First-principles data

formula & case & functional & remark & common logarithm of an upper bound on the high-pressure-limit rate constant in s⁻¹ at 200 °C & common logarithm of an upper bound on the high-pressure-limit rate constant in s⁻¹ at 300 °C & common logarithm of an upper bound on the high-pressure-limit rate constant in s⁻¹ at 400 °C \\
\hline
gas-phase reaction Hf(NMe2)3(SMe) → Hf(NMe2)3 + SMe & - & a collision-limit estimate on PBE0-D3(BJ) & not checked against measurements & -23.8 & -16.4 & -11.2 \\
gas-phase reaction GaMeCl2 → GaCl2 + Me & - & a collision-limit estimate on PBE0-D3(BJ) & not checked against measurements & -16.0 & -10.1 & -5.9 \\
gas-phase reaction CF3I → CF3 + I & - & a collision-limit estimate on ωB97M(2)//PBE0-D3(BJ) & not checked against measurements & -7.6 & -3.4 & -0.4 \\
gas-phase reaction SnMe3(dmae) → SnMe3 + dmae & dmae: 2-dimethylaminoethoxo & a collision-limit estimate on CCSD(T)//PBE0-D3(BJ) & not checked against measurements & -20.3 & -13.2 & -8.3 \\
gas-phase reaction GeF(OH)3 → GeF(OH)2 + OH & - & a collision-limit estimate on PBE0-D3(BJ) & not checked against measurements & -28.4 & -20.3 & -14.7 \\
gas-phase reaction SiH3(CF3) → SiH3 + CF3 & - & a collision-limit estimate on r2SCAN-D4//PBE0-D3(BJ) & not checked against measurements & -17.0 & -10.8 & -6.5 \\
gas-phase reaction SbMe2Et → SbMe2 + Et & - & a collision-limit estimate on ωB97M-V//PBE0-D3(BJ) & not checked against measurements & -6.3 & -1.9 & 1.3 \\
gas-phase reaction Sn(OAc)2 → Sn(OAc) + OAc & - & a collision-limit estimate on ωB97M-V//PBE0-D3(BJ) & not checked against measurements & -26.0 & -18.0 & -12.4 \\